glassy Ge-Te-Sb (37 at.% Te and 23 at.% Sb, balance Ge)
functional: r²SCAN with HSE06's shift
remark: a learned potential made the glass
refractive index at a wavelength of 1550 nm: 5.217

melt-quenched amorphous Fe-B-Co-Ta (27 at.% B, 5 at.% Co and 5 at.% Ta, balance Fe)
functional: r2SCAN
remark: a learned potential made the glass
density (d): 8.090 g/cm³
mean coordination number: 11.9
average distance between bonded atoms: 2.447 Å
energy of formation from the elements: -0.0239 eV atom⁻¹

glassy Ge-Se-Si (39 at.% Se and 16 at.% Si, balance Ge)
functional: r²SCAN with HSE06's shift
remark: a learned potential made the glass; this method failed a lab check: Tauc gap, between like materials
calculated band gap energy by the Tauc method: 0.862 eV

amorphous Hf55Ti45 oxide
functional: r2SCAN
remark: a learned potential made the glass
total dielectric constant (electronic + ionic): 23.2

Si₀.₄₆N₀.₃₉C₀.₁₅ glass (2.972 g/cc)
functional: r²SCAN+rVV10
remark: a learned potential made the glass
tensile modulus: 279 GPa
average distance between bonded atoms: 1.823 Å
energy of formation from the elements: -0.666 eV atom⁻¹
hydrostatic pressure: -6.1 GPa

amorphous In43Sn40Zr17 oxide
functional: r²SCAN with HSE06's shift
remark: a learned potential made the glass
refractive index at a wavelength of 633 nm: 2.093

glassy Ta-Ti-Nb-O (cation ratio Ta:Ti:Nb = 77:16:7)
functional: r2SCAN
remark: a learned potential made the glass
total dielectric constant (electronic + ionic): 20.7

glassy tin zinc gallium oxide (Sn₀.₃₉Zn₀.₃₉Ga₀.₂₂O₁.₅)
functional: r2SCAN
remark: a learned potential made the glass
total dielectric constant (electronic + ionic): 14.7

glassy Te-Se-Sb (30 at.% Se and 11 at.% Sb, balance Te)
functional: r²SCAN+rVV10
remark: a learned potential made the glass
density (d): 5.502 g/cm³
tensile modulus: 18.9 GPa
mean coordination number: 2.33
average distance between bonded atoms: 2.733 Å
energy of formation from the elements: 0.0460 eV atom⁻¹

glassy tantalum lanthanum oxide (Ta₀.₇La₀.₃O₂.₂)
functional: r²SCAN+rVV10
remark: a learned potential made the glass
density (d): 7.524 g/cm³
tensile modulus: 93.8 GPa
average cation coordination number: 6.32
average distance between bonded atoms: 2.167 Å
energy of formation from the elements: -3.29 eV atom⁻¹

glassy SiCaON (26.2 at.% Si, 13.5 at.% Ca, 48.8 at.% O and 11.4 at.% N)
functional: r2SCAN
remark: a learned potential made the glass
total dielectric constant (electronic + ionic): 8.47

amorphous C71H29 at 1.997 g/cm³
functional: r²SCAN+rVV10
remark: a learned potential made the glass
tensile modulus: 175 GPa
mean coordination number: 3.27
average distance between bonded atoms: 1.465 Å
energy of formation from the elements: 0.284 eV atom⁻¹
hydrostatic pressure: 3.1 GPa

glassy tantalum niobium titanium gallium oxide (Ta₀.₃₃Nb₀.₃Ti₀.₂₅Ga₀.₁₂O₂.₂₅₅)
functional: r2SCAN
remark: a learned potential made the glass
total dielectric constant (electronic + ionic): 19.1

amorphous As18Ge14Sb6Se62
functional: r²SCAN+D3
remark: a learned potential made the glass
form. energy: -0.125 eV atom⁻¹

glassy Se-In-Ag-As (14 at.% In, 9 at.% Ag and 5 at.% As, balance Se)
functional: r²SCAN+rVV10
remark: a learned potential made the glass
density (d): 5.262 g/cm³
tensile modulus: 24.1 GPa
mean coordination number: 3.11
average distance between bonded atoms: 2.589 Å
energy of formation from the elements: -0.154 eV atom⁻¹

glassy zinc hafnium aluminum oxide (Zn₀.₆₆Hf₀.₂₅Al₀.₀₉O₁.₂₉₅)
functional: r²SCAN+rVV10
remark: a learned potential made the glass
density (d): 6.651 g/cm³
tensile modulus: 108 GPa
average cation coordination number: 4.70
average distance between bonded atoms: 2.007 Å
energy of formation from the elements: -2.40 eV atom⁻¹